DFT results

Formula  Space group  Case  Method  Softest optical mode frequency at q = 0 (negative if unstable) [cm-1]
MgPtPd$_2$  P4/mmm, tetragonal  under biaxial strain of +1% in the (001) plane  DFT (PBEsol)  126.4
Ba2BiSbO6  R-3  -  HSE06 hybrid DFT  22.43
grumiplucite (HgBi$_2$S$_4$)  -  -  DFT (PBEsol)  18.10
AuI  C2/m  -  DFT-LDA  14.57